Computed values

ring-opening step cyclo[BBB]* → BBB* on the Ir(111) surface / harmonic transition-state theory on r2SCAN+rVV10//rev-vdW-DF2 (remark: the same calculation in rev-vdW-DF2 missed its lab check on barriers; no saddle, as the path falls straight to the products; a reactant or product has no intact minimum) / log10 of the backward rate constant in s⁻¹ (300 °C) 2.7
[MnCl3(OH)]²⁻ anion in water, tetrahedral, sextet / B3LYP-D4/C-PCM with no outer waters / O-H bond length of the most positive H 0.968 Å / zero-point energy 36.0 kJ/mol / coordination number of Mn 4
YAl3N4 (space group Cm), tantalum interstitial defect (Ta(i)), alloy with an ordered atomic arrangement / DFT-HSE06 (remark: the guest may have taken a host atom's site; this charge state isn't settled) / distance from the Ta atom to its nearest neighbour, N (charge +5) 1.88 Å / distance from the Ta atom to its nearest neighbour, N (charge +4) 1.92 Å / distance from the Ta atom to its nearest neighbour, N (charge +3) 1.93 Å
polar orthorhombic Hf0.5Zr0.5O2 (space group 29) with cation-site La at 6.25% and compensating O vacancies on 1.56% of the O sublattice, (001) film, in-plane biaxial strain -1%, a single quasi-random Hf15Zr15La2O63 configuration, best (lowest) unconstrained path found for reversing P in 32 f.u. / DFT-r2SCAN (remark: not checked against measurements) / switching barrier 39.3 meV per formula unit
atomic N adsorbed on Si-terminated tetragonal MoSi2(112) precovered with 9.7 N per nm², periodic surface cell of 1.24 square nanometres / rev-vdW-DF2 (remark: the surface itself rearranges; the layer rearranges into a lower form than its reference; the layer has a lower arrangement that the search missed; may include a further rebuilding of the surface) / shortest bond from adsorbate N to surface Si 1.69 Å / shortest bond from adsorbate N to surface Mo 2.29 Å
non-crystalline InGaZnO4 formed by cooling at 3 kelvin per picosecond, O atom (bonded to 1 In, 1 Ga and 2 Zn; 3.49 Å from the defect) at interstitial H (charge -1; as a hydroxyl; nearest metals Ga at 2.4 Å, In at 2.5 Å, In at 2.8 Å, In at 3.2 Å and Zn at 3.3 Å) / DFT-r2SCAN (remark: not checked against measurements; a learned potential made the glass; it may ionize in a larger cell; metals trap two of the electrons, and in HSE06 such forms are almost never as stable as charge +1; includes a lasting rearrangement of the glass; without the cell's charged background, about 0.2 eV higher per unit of positive charge; with the core hole its sign may differ) / initial-state O 1s binding-energy shift (relative to its element's mean in the defect-free film) -0.36 eV / initial-state O 1s binding-energy shift (relative to the same atom without the defect) -0.26 eV
the reaction CHCNC* → CHC* + CN* on Ru(10-15) / optB88-vdW//rev-vdW-DF2 (remark: the same calculation in rev-vdW-DF2 missed its lab check) / activation barrier from the adsorbed reactant 0.57 eV
a-Al2O3 (7.2 OH/nm²), N atom (bonded to 2 H and N; donating an H bond to O) of intact adsorbed N2H4, 0.90 nm⁻² coverage / r2SCAN+rVV10 (remark: one small patch, and a learned potential made the glass; the surface is metastable, as it has a lower form) / shortest bond length N-H 1.01 Å / longest bond length N-H 1.02 Å / bond length N-N 1.44 Å / hydrogen-bond length from H to its acceptor (donated to O) 2.05 Å / height above the adsorbate-free surface's top heavy atom 0.3 Å